a-InGaZnO₄ (cooling rate 270 K/ps), O atom (bonded to 2 In, 1 Ga and 1 Zn at 2.02 to 2.24 Å), quenched, defect-free, sample ID 3 | r2SCAN (remark: such values missed their lab check; a learned potential made the glass) | ¹⁷O C_Q -2.40 MHz | asymmetry parameter η of the electric field gradient tensor 0.84